Relaxed structures from a DFT study of these cases:
- a 2-atom Ta cluster on monolayer MoSe2
- a single Ta adatom on monolayer MoSe2
- a 3-atom Ta cluster on monolayer MoSe2
- a 4-atom Ta cluster on monolayer MoSe2
- a 5-atom Ta cluster on monolayer MoSe2
- a 6-atom Ta cluster on monolayer MoSe2

They can include metastable forms and reference structures, such as a clean host or a free molecule. Learned potentials proposed many of the starting structures, and made any amorphous part.

A slab (Mo16Se32Ta6, net moment 2 μB), relaxed in PBEsol:
54
Lattice="13.0708 0 0 6.5354 11.3196 0 0 0 21.5617" pbc="T T F"
Se 1.647 0.959 1.925
Se 4.888 0.959 1.925
Se 8.149 6.607 1.925
Se 11.457 6.607 1.925
Se 6.529 9.414 1.925
Se 9.803 9.433 1.933
Se 13.077 9.414 1.925
Se 8.164 0.94 1.968
Se 11.442 0.94 1.968
Se 3.268 3.775 1.969
Se 6.528 3.778 1.962
Se 9.803 3.78 1.968
Se 13.078 3.778 1.961
Se 4.9 6.603 1.969
Se 14.706 6.603 1.969
Se 16.338 9.424 1.962
Mo 3.268 0.004 3.597
Mo 1.634 2.814 3.622
Mo 4.902 2.814 3.622
Mo 8.15 2.841 3.611
Mo 11.456 2.841 3.611
Mo 3.268 5.66 3.635
Mo 6.549 5.668 3.622
Mo 9.803 5.707 3.584
Mo 13.057 5.668 3.622
Mo 4.915 8.498 3.622
Mo 8.166 8.488 3.597
Mo 11.44 8.488 3.597
Mo 14.691 8.498 3.623
Mo 6.577 11.296 3.583
Mo 13.03 11.296 3.584
Mo 16.338 11.297 3.611
Se 1.645 0.923 5.279
Se 4.891 0.923 5.279
Se 8.083 0.893 5.305
Se 11.524 0.893 5.304
Se 3.268 3.759 5.285
Se 6.51 3.788 5.332
Se 13.097 3.788 5.332
Se 9.803 3.873 5.305
Se 4.914 6.61 5.285
Se 8.181 6.622 5.279
Se 11.425 6.622 5.279
Se 14.693 6.61 5.285
Se 6.558 9.434 5.279
Se 9.803 9.433 5.256
Se 13.048 9.434 5.279
Se 16.338 9.403 5.332
Ta 9.804 0.179 7.024
Ta 8.325 2.739 7.026
Ta 11.281 2.74 7.024
Ta 8.507 1.135 9.083
Ta 11.102 1.136 9.082
Ta 9.804 3.383 9.083

A slab (Mo16Se32Ta6, net moment 2 μB), relaxed in rev-vdW-DF2:
54
Lattice="13.2148 0 0 6.6074 11.4444 0 0 0 21.7994" pbc="T T F"
Se 8.252 0.95 1.996
Se 11.57 0.95 1.996
Se 1.665 0.969 1.956
Se 4.942 0.969 1.956
Se 3.304 3.817 2.001
Se 6.598 3.82 1.992
Se 9.911 3.823 1.996
Se 13.225 3.821 1.992
Se 4.954 6.675 2.001
Se 8.24 6.68 1.956
Se 11.583 6.68 1.956
Se 14.868 6.675 2.001
Se 6.601 9.518 1.956
Se 9.911 9.537 1.964
Se 13.221 9.518 1.956
Se 16.518 9.526 1.992
Mo 3.304 0.004 3.638
Mo 8.239 2.873 3.645
Mo 11.583 2.873 3.645
Mo 9.911 5.771 3.622
Mo 8.256 8.581 3.638
Mo 11.566 8.581 3.638
Mo 6.65 11.42 3.622
Mo 13.172 11.42 3.623
Mo 16.518 11.421 3.646
Mo 1.652 2.845 3.663
Mo 4.955 2.845 3.663
Mo 3.304 5.722 3.677
Mo 6.621 5.731 3.663
Mo 13.201 5.731 3.663
Mo 4.97 8.591 3.663
Mo 14.852 8.591 3.663
Se 1.663 0.933 5.328
Se 4.944 0.933 5.328
Se 3.304 3.8 5.336
Se 4.968 6.683 5.336
Se 8.271 6.696 5.328
Se 11.551 6.696 5.328
Se 14.854 6.683 5.337
Se 6.631 9.537 5.328
Se 9.911 9.537 5.306
Se 13.191 9.537 5.328
Se 8.178 0.907 5.354
Se 11.644 0.907 5.354
Se 6.584 3.829 5.383
Se 13.238 3.829 5.383
Se 9.911 3.909 5.353
Se 16.519 9.509 5.382
Ta 9.911 0.19 7.101
Ta 8.425 2.766 7.101
Ta 11.397 2.766 7.101
Ta 8.601 1.151 9.163
Ta 11.222 1.151 9.163
Ta 9.911 3.42 9.164
